{"compound": "bare MgO(100)", "system": "surface Mg atom (bonded to 5 O, and to Br of the adsorbate; 0.1 Å above the adsorbate-free surface's top heavy atom) beside reacted HBr (split into Br (on Mg) and H (on O)), coverage 0.71 per nm²", "method": "r2SCAN on r2SCAN+rVV10 geometries", "remark": "other products may be lower", "net Bader charge of the magnesium atom in the ground state [e]": 1.68, "Mg Bader charge (core-hole state, incl. hole charge) [e]": 2.23}